Crystal & Space group & Case & Theory & Remark & Result \\
\hline
Hf5Ge3 & P63/mcm & - & SG4 & - & N(E) within ~0.4 eV of E_F 0.505 states/eV per atom \\
LaAu2Zn2 & I4/mmm, No. 139 & - & r2SCAN meta-GGA & - & atomic volume 20.9 Å³/atom \\
MnGeS4 & C2/m, No. 12 & sheet, 1 layer & PET-OMat-S (machine-learned potential) & doubtful: it includes the strain energy of another functional's geometry & formation energy -0.42 eV atom⁻¹ \\
zinc diarsenide & I4_122, No. 98 & neutral As interstitial, 24-atom cell, As-rich & HSE06 hybrid DFT & doubtful: it includes the strain energy of another functional's geometry & formation energy E_f 2.47 eV \\
VNi3 & Pmmn & (100) surface, 6.1 Å film & PET-OMat-S (machine-learned potential) & - & surface formation energy 2.36 J m-2 \\
BaSrMg2Bi4 & I4mm & As substituting for Bi (site 2 of 3), 1 in 20 & HSE06 hybrid DFT & doubtful: it includes the strain energy of another functional's geometry & ΔE_sub -0.55 eV \\
L12 TiRh3(111) surface & - & 6.6 Å film & DFT-LDA & - & work function Φ 5.22 eV \\
MnCu2In(110) surface & Fm-3m, No. 225 & 8.6 Å film & r2SCAN meta-GGA & - & average nearest-neighbor distance 2.616 Å; film thickness t from the outermost nuclear positions 7.606 Å; minimum nearest-neighbour distance 2.605 Å \\
Ta4WC5 & C2/m & (100) surface, 9.0 Å film & r2SCAN meta-GGA & - & N(E) within ~0.2 eV of E_F 0.375 states/eV per atom \\
BaPdP & P-6m2 & neutral Ba interstitial, 24-atom cell, from the pure elements & GGA-PBEsol & - & formation energy E_f 2.43 eV \\
ordered Sn0.1Ge0.3Si0.6 & Cm, No. 8 & neutral vacant Si site (site 5 of 6), 30-atom cell & r2SCAN meta-GGA & - & average outward relaxation of the first-neighbor shell around the defect -0.549 Å; largest atomic shift in the host crystal 2.091 Å \\
TiRuRhIn & F-43m, No. 216 & neutral In on the Ti site, 32-atom cell, from the pure elements & r2SCAN meta-GGA & - & formation energy E_f 1.69 eV \\
Ta3Mo2(110) surface & I4/mmm, No. 139 & 6.8 Å film & r2SCAN meta-GGA & - & surface formation energy 2.85 J m-2 \\
WFePt2(100) surface & I4/mmm, No. 139 & 5.7 Å film & MACE-MPA-0 (machine-learned potential) & - & surface formation energy 2.36 J m-2 \\
MgAlB4(11-20) surface & P6/mmm, No. 191 & 6.1 Å film & r2SCAN meta-GGA & - & N(E) within ~0.2 eV of E_F 0.278 states/eV per atom \\
Co2Pt6Ni(010) surface & Fmmm, No. 69 & 5.6 Å film & BEEF-vdW & - & N(E) within ~0.2 eV of E_F 1.206 states/eV per atom; spin polarization near the Fermi level -55.76 %; maximum atom-resolved spin moment 2.070 μ_B \\